rhombohedral PtPdCoNi₃ [R3m] by EAM (force field) => elastic-constant Debye temperature T_D 357.6 K
monoclinic Ag₂Ga₂SeTe₃ [C2] by GGA-PBEsol => elastic-constant Debye temperature T_D 191.2 K
tetragonal Li₂CaSiS₄ [I4̄2m] by GGA-PBEsol => elastic-constant Debye temperature T_D 399.5 K
TiIn [Pmma] by r²SCAN => elastic-constant Debye temperature T_D 328.9 K
Ga2Al2N3P [Cmm2] by PET-MAD-S 1.6 (machine-learned potential) => elastic-constant Debye temperature T_D 663.2 K
monoclinic gold(III) phosphate (AuPO₄) [C2/c] by GGA-PBEsol => elastic-constant Debye temperature T_D 233.3 K
tetragonal MoNiAu₂ [P4mm] by GGA-PBEsol => elastic-constant Debye temperature T_D 275.9 K
trigonal In₃AlPSb₃ [P3m1] by GGA-PBEsol => elastic-constant Debye temperature T_D 216.0 K
monoclinic Pb₄Se₃S [Cm] by r²SCAN => elastic-constant Debye temperature T_D 80.43 K
Ba2NaO3 [Immm] by GGA-PBEsol => elastic-constant Debye temperature T_D 249.1 K
delafossite copper indium oxide by GGA-PBEsol => elastic-constant Debye temperature T_D 336.6 K, single-crystal elastic constant C11 180.2 GPa, single-crystal elastic constant C12 79.08 GPa, single-crystal elastic constant C13 110.6 GPa, single-crystal elastic constant C33 343.5 GPa, single-crystal elastic constant C44 17.85 GPa
tetragonal RuIrAu₂ [I4̄m2] by HSE => elastic-constant Debye temperature T_D 250.4 K
orthorhombic Li₆BiSb [Pmmn], superlattice with a 2 + 2 repeat by GGA-PBEsol => elastic-constant Debye temperature T_D 303.5 K
BaAgBiS3 [P21/m] by GGA-PBEsol => elastic-constant Debye temperature T_D 229.4 K
tetragonal nickel monoboride (NiB) [I4₁/amd] by PET-OMAD-S (machine-learned potential) => elastic-constant Debye temperature T_D 648.3 K
tetragonal LiCd₂GaS₄ [I4̄2m] by GGA-PBEsol => elastic-constant Debye temperature T_D 259.7 K
orthorhombic Al₅P₃As₂ [Imm2] by PET-OMAD-S (machine-learned potential) => elastic-constant Debye temperature T_D 438.6 K
cubic Ca₆SiGeO₂ [Fm3̄m] by GGA-PBEsol => elastic-constant Debye temperature T_D 503.8 K
cubic NiAgTe [F4̄3m] by GGA-PBEsol => elastic-constant Debye temperature T_D 197.4 K
monoclinic PdCoSi₂ [P2₁] by GGA-PBEsol => elastic-constant Debye temperature T_D 431.1 K
monoclinic Rb₂BaCd₂O₄ [C2/m] by GGA-PBEsol => elastic-constant Debye temperature T_D 241.9 K
tetragonal YLuVAsO₈ [I4̄m2] by SevenNet-l3i5 (machine-learned potential) => elastic-constant Debye temperature T_D 434.1 K
orthorhombic Sb₂ZrO₅ [Cmc2₁] by GGA-PBEsol => elastic-constant Debye temperature T_D 326.0 K
AgIn5S8 [P-42m] by GGA-PBEsol => elastic-constant Debye temperature T_D 209.8 K
tetragonal Na₂BaSrBi₂ [P4̄m2] by HISS => elastic-constant Debye temperature T_D 148.8 K
rhombohedral La₂PbSnO₆ [R3̄] by GGA-PBEsol => elastic-constant Debye temperature T_D 314.1 K
monoclinic Ag₂SiS₃ [Cc] by HISS => elastic-constant Debye temperature T_D 239.2 K
rhombohedral PbSc₂RuO₆ [R3] by GGA-PBEsol => elastic-constant Debye temperature T_D 404.6 K
orthorhombic Ca₃TaN₃ [Cmcm] by GGA-PBEsol => elastic-constant Debye temperature T_D 403.6 K
monoclinic Cd₃HgZn₂Se₆ [Cm] by Stillinger-Weber (force field) => elastic-constant Debye temperature T_D 241.7 K
triclinic SrCuAgSnSSe₃ [P1] by GGA-PBEsol => elastic-constant Debye temperature T_D 187.8 K, harmonic mean of the directional hole effective masses 1.095 m_0
Na2Ag2Br3I [P4/mmm] by PBE0 => elastic-constant Debye temperature T_D 165.7 K